Simulation summary

* Sc3Zr3MnAs2 (P-62m): DFT (r2SCAN) saturation magnetisation μ_0M_s 0.088 T, spin polarization P at the Fermi energy 23 %
* IrCu₂Zn₂ (C2/c): DFT (r2SCAN) interband contribution to ε2 at 3 eV 13, interband contribution to ε2 at 5 eV 7.8
* LaRu₃Si₂ (P6/mmm): DFT (r2SCAN) absolute value of eQV_zz/h at the ruthenium nucleus 83.3 MHz, highest nuclear quadrupole resonance frequency of ruthenium 22.7 MHz, EFG Vzz (Si) -0.05 ×10²¹ V/m², Si quadrupolar asymmetry parameter ηQ 0.00
* Ba₂CeUS₆ (P2₁/c): r2SCAN+rVV10 shortest U–S distance 2.61 angstrom, shortest Ce–S distance 2.78 angstrom, shortest Ba–S distance 3.14 angstrom